Calculated properties

We ran r2SCAN's bands fitted to HSE06's (with spin-orbit coupling) on Ag2ZnSnS4 (I-42m) and found that its HSE06 band gap of the underlying bands, including spin–orbit coupling is 1.35 eV.
We ran r2SCAN's bands fitted to HSE06's (with spin-orbit coupling) on half-Heusler lithium zinc arsenide and found that its HSE06 band gap of the underlying bands, including spin–orbit coupling is 1.54 eV.
We ran r2SCAN's bands fitted to HSE06's (with spin-orbit coupling) on monoclinic CdSbS2Br (C2/m, monoclinic) and found that its HSE06 band gap of the underlying bands, including spin–orbit coupling is 2.28 eV.
We ran r2SCAN's bands fitted to HSE06's (with spin-orbit coupling) on cubic CdZn3Te4 (P-43m, cubic) and found that its HSE06 band gap of the underlying bands, including spin–orbit coupling is 1.74 eV.
We ran r2SCAN's bands fitted to HSE06's (with spin-orbit coupling) on monoclinic Ag2CdSiTeS3 (Cm, monoclinic) and found that its HSE06 band gap of the underlying bands, including spin–orbit coupling is 1.49 eV.
We ran r2SCAN's bands fitted to HSE06's (with spin-orbit coupling) on orthorhombic MgZnTeSe (Pca2_1, orthorhombic) (temperature: 900, bands: hse06, carriers: electrons, doping: 19) and found that its HSE06 band gap of the underlying bands, including spin–orbit coupling is 2.54 eV.
When tetragonal Al2SnTe (I-42d, tetragonal) is calculated with r2SCAN's bands fitted to HSE06's (with spin-orbit coupling), the HSE06 band gap of the underlying bands, including spin–orbit coupling is 1.47 eV.
We ran r2SCAN's bands fitted to HSE06's (with spin-orbit coupling) on orthorhombic barium metavanadate (BaV2O6) (Pbcn, orthorhombic) and found that its HSE06 band gap of the underlying bands, including spin–orbit coupling is 3.47 eV.
When chalcopyrite silver indium sulfide (I-42d, tetragonal) is calculated with r2SCAN's bands fitted to HSE06's (with spin-orbit coupling), the HSE06 band gap of the underlying bands, including spin–orbit coupling is 1.49 eV.
When monoclinic indium(III) selenide (In2Se3) (Cc, monoclinic) (temperature: 600, bands: hse06, carriers: holes, doping: 19) is calculated with r2SCAN's bands fitted to HSE06's (with spin-orbit coupling), the HSE06 band gap of the underlying bands, including spin–orbit coupling is 1.43 eV.
When monoclinic RbIn5S8 (C2/m, monoclinic) is calculated with r2SCAN's bands fitted to HSE06's (with spin-orbit coupling), the HSE06 band gap of the underlying bands, including spin–orbit coupling is 2.39 eV.
When Al4Bi3As (P-43m) is calculated with r2SCAN's bands fitted to HSE06's (with spin-orbit coupling), the HSE06 band gap of the underlying bands, including spin–orbit coupling is 0.09 eV.
When triclinic BiAs2S4 (P1, triclinic) is calculated with r2SCAN's bands fitted to HSE06's (with spin-orbit coupling), the HSE06 band gap of the underlying bands, including spin–orbit coupling is 1.36 eV.
When CuZn2GaTe4 (I-42m) is calculated with r2SCAN's bands fitted to HSE06's (with spin-orbit coupling), the HSE06 band gap of the underlying bands, including spin–orbit coupling is 1.64 eV.
When monoclinic Mg3TeSe2 (Cc, monoclinic) is calculated with r2SCAN's bands fitted to HSE06's (with spin-orbit coupling), the HSE06 band gap of the underlying bands, including spin–orbit coupling is 3.09 eV.
When rhombohedral RhTe6Cl3 (R-3c, rhombohedral) is calculated with r2SCAN's bands fitted to HSE06's (with spin-orbit coupling), the HSE06 band gap of the underlying bands, including spin–orbit coupling is 1.27 eV.